Calculated properties

Formula  Symmetry  Case  Functional  Result
Cu2CrS4  P-42m, tetragonal  (001) plane strained biaxially by +2%, remaining dimensions unchanged  r2SCAN+rVV10  avg. NN distance r_NN 2.167 Å; minimum distance from Cr to its nearest neighbors 2.127 Å; distance from chromium to the furthest atom in its first coordination sphere 2.127 Å
Mn2Ni3Cu  P4/mmm, tetragonal  with the lattice vectors of Mn2Pd3Cu  PBEsol  avg. NN distance r_NN 2.627 Å; mean bond length between the Ni site and its 12 nearest neighbours 2.687 Å
B2PSb  P-4m2  on the lattice of B2PAs  r2SCAN  avg. NN distance r_NN 1.971 Å; mean bond length between the Sb site and its 4 nearest neighbours 2.125 Å
LaCu4In  F-43m  +2% biaxial strain in the (001) plane, other dimensions held  r2SCAN  avg. NN distance r_NN 2.745 Å; minimum distance from La to its nearest neighbors 3.083 Å; distance from lanthanum to the furthest atom in its first coordination sphere 3.231 Å